Simulation summary

- Mg3WRh4(100) (I4/mmm), 8.7 Å thick layer: r2SCAN+D3(BJ)-ATM (remark: doubtful: it includes the strain energy of another functional's geometry) specific surface energy 2.12 J/m²
- Ga5Al3As8 (P-4m2), In substituting for Ga (site 2 of 2), 1 in 20: HSE06 calculated max. energy gap near EF 1.763 eV, calculated highest occupied to lowest unoccupied eigenvalue gap 1.763 eV
- FrKI2 (R-3m): PBEsol average electron effective mass 0.31 m₀
- barium nickelate (P6_3mc), substitutional sodium on the nickel site, site fraction 1/6: r2SCAN net magnetic moment of the simulation cell (spin only) 3 μB, largest atomic spin magnetic moment 0.301 μB
- Ag7Au2 (C2/m): r2SCAN+SOC mean atomic volume 17.3 Å³/atom
- ordered CdS0.5Te0.5 (R3m), neutral vacancy on the sulfur sublattice (site 3 of 4), pure-element reservoirs, 48-atom supercell: SevenNet-l3i5 (machine-learned potential) formation energy E_f 2.36 eV
- Ti4SnBiN2 (P-6m2), (11-20) surface, 8.0 Å film: HSE06 (remark: doubtful: it includes the strain energy of another functional's geometry) specific surface energy 1.31 J/m²
- ordered Sc0.4In0.4Ga0.2N(010) (Immm), 9.1 Å thick layer: HSE06 average nearest-neighbor distance 2.194 Å, geometric slab thickness excluding atomic radii 6.908 Å, minimum nearest-neighbour distance 2.090 Å
- BaO3(010) (Aea2), 14.3 Å thick layer: HSE06 average nearest-neighbor distance 1.735 Å, geometric slab thickness excluding atomic radii 12.32 Å, minimum nearest-neighbour distance 1.420 Å
- Hf2Pd9Bi (P4/mmm): r2SCAN DOS near EF (about ±0.4 eV) 0.317 states/eV per atom
- Sb2SSeTe (P1), neutral vacancy on the tellurium sublattice (site 1 of 3), pure-element reservoirs, 30-atom supercell: rev-vdW-DF2 (remark: doubtful: it includes the strain energy of another functional's geometry) formation energy E_f 1.36 eV
- Ti4Fe2As3, (010) film, about 11 Å thick ({10-10} on the underlying hexagonal axes), with Zr for the outermost Ti: PBEsol total magnetic moment per atom 0.35 Bohr magnetons per atom